Calculated properties

compound	symmetry	functional	mixing energy relative to YNiSb and LuNiSb in the F-43m structure [meV/atom]
Lu1 Ni2 Sb2 Y1	No. 115	r2SCAN+rVV10	3.510